DFT results

Sc$_{3}$B$_{5}$O$_{12}$ in #53 by DFT-r2SCAN → shear modulus 122 GPa, Young's modulus 308 GPa, Poisson ratio 0.26, density 3.76 g/cm³, hydrostatic bulk modulus 211 GPa, universal anisotropy index 0.45